Simulation summary

At the r²SCAN+rVV10 level, H2O adsorbed on a full inhibitor layer of methanesulfonic acid (bound by MeSO3H + OH* → CH3SO3* + H2O; 3.4 per nm²) on amorphous SiO₂ with 4.1 OH per 100 Å² of surface (surface cell area 1.45 nm²) (remark: this method missed its lab check on layers' densities and losses; one patch of a glass that a learned potential made; the slab has a lower form) shows an adsorption energy for molecular (undissociated) adsorption, negative if favourable of -0.60 eV.